{"formula": "InGaN2", "sg": "P3m1", "case": "neutral Ga vacancy (site 2 of 2), 32-atom cell", "xc": "PBE", "net spin magnetisation per cell [μB]": 2.916, "largest local magnetic moment (spin contribution) [μB]": 0.805}
{"formula": "2H-WSSe", "case": "substitutional antimony on the selenium site (Sb_Se), 1 in every 8 substituted", "xc": "PBEsol", "remark": "doubtful", "net spin magnetisation per cell [μB]": 0.000, "largest local magnetic moment (spin contribution) [μB]": 0.000}
{"formula": "triclinic hafnium tetrachloride", "sg": "P-1, no. 2", "case": "substitutional selenium on the chlorine site (Se_Cl) (2-fold site), 1 in every 24 substituted", "xc": "PBE+D3(BJ)", "net spin magnetisation per cell [μB]": 1, "largest local magnetic moment (spin contribution) [μB]": 0.492}
{"formula": "trigonal Cd2SSe", "sg": "P3m1, no. 156", "case": "substitutional arsenic on the selenium site (As_Se), 11.1% As doping, -2.4% biaxial strain in the (0001) plane", "xc": "RPBE", "remark": "doubtful: the moment doesn't fit the electron count, so bands are partly filled on this k-mesh", "net spin magnetisation per cell [μB]": 0.748, "largest local magnetic moment (spin contribution) [μB]": 0.277}
{"formula": "antifluorite lithium selenide", "case": "substitutional iodine on the selenium site (I_Se), 1 in every 16 substituted", "xc": "r²SCAN", "remark": "doubtful", "net spin magnetisation per cell [μB]": 0.111, "largest local magnetic moment (spin contribution) [μB]": 0.001}
{"formula": "trigonal Al2GaPAs2", "sg": "P3m1, no. 156", "case": "substitutional silicon on the arsenic site (Si_As) (next to 4 Al), 1 in every 8 substituted", "xc": "LDA", "remark": "doubtful", "net spin magnetisation per cell [μB]": 0.012, "largest local magnetic moment (spin contribution) [μB]": 0.004}
{"formula": "W3MoSSe7", "sg": "P3m1", "case": "neutral Se-on-W antisite (site 2 of 3), 36-atom cell", "xc": "PBE+D3(BJ)", "net spin magnetisation per cell [μB]": 0.071, "largest local magnetic moment (spin contribution) [μB]": 0.023}
{"formula": "monoclinic Al2GaScN4", "sg": "Pm, no. 6", "case": "neutral nitrogen vacancy defect (Vac_N) (next to 1 Al, 2 Ga and 1 Sc), 32-atom simulation cell", "xc": "LDA", "remark": "doubtful: the moment doesn't fit the electron count, so bands are partly filled on this k-mesh", "net spin magnetisation per cell [μB]": 0.774, "largest local magnetic moment (spin contribution) [μB]": 0.216}
{"formula": "MgZnSn2O6", "sg": "R3", "case": "In substituting for Sn (site 2 of 2), 1 in 8", "xc": "PBEsol", "remark": "doubtful", "net spin magnetisation per cell [μB]": 0.000, "largest local magnetic moment (spin contribution) [μB]": 0.000}
{"formula": "tetragonal Ta2K4Sb2O11N", "sg": "P4mm, no. 99", "case": "intermediate pair configuration", "xc": "r²SCAN", "net spin magnetisation per cell [μB]": 2, "largest local magnetic moment (spin contribution) [μB]": 1.277}
{"formula": "cubic zinc tungstate", "sg": "F-43m, no. 216", "case": "substitutional vanadium on the tungsten site, 25% V substitution", "xc": "PBEsol+U", "net spin magnetisation per cell [μB]": 1, "largest local magnetic moment (spin contribution) [μB]": 0.216}
{"formula": "orthorhombic Cr2MoGe6", "sg": "C222, no. 21", "case": "neutral germanium vacancy defect (Vac_Ge) (next to 2 Cr, 5 Ge and 3 Mo), 36-atom simulation cell", "xc": "PBE", "remark": "doubtful: the moment doesn't fit the electron count, so bands are partly filled on this k-mesh", "net spin magnetisation per cell [μB]": 3.852, "largest local magnetic moment (spin contribution) [μB]": 0.940}
{"formula": "orthorhombic Hf2PbBaO6", "sg": "Pmm2, no. 25", "case": "neutral hafnium vacancy defect (Vac_Hf), 30-atom simulation cell", "xc": "PBE", "remark": "doubtful: the moment doesn't fit the electron count, so bands are partly filled on this k-mesh", "net spin magnetisation per cell [μB]": 0.800, "largest local magnetic moment (spin contribution) [μB]": 0.411}
{"formula": "MgCdS2", "sg": "P3m1", "case": "P substituting for S (next to 3 Cd and 1 Mg), 1 in 18", "xc": "r²SCAN", "net spin magnetisation per cell [μB]": 1, "largest local magnetic moment (spin contribution) [μB]": 0.299}
{"formula": "Li2NbOsO6", "sg": "R-3", "case": "Sb substituting for Nb, 1 in 4", "xc": "PBEsol", "remark": "doubtful", "net spin magnetisation per cell [μB]": 6.883, "largest local magnetic moment (spin contribution) [μB]": 1.391}
{"formula": "Y4SeSTe4", "sg": "Imm2", "case": "Bi substituting for Te (site 1 of 2), 1 in 12", "xc": "PBE", "remark": "doubtful: the moment doesn't fit the electron count, so bands are partly filled on this k-mesh", "net spin magnetisation per cell [μB]": 0.779, "largest local magnetic moment (spin contribution) [μB]": 0.317}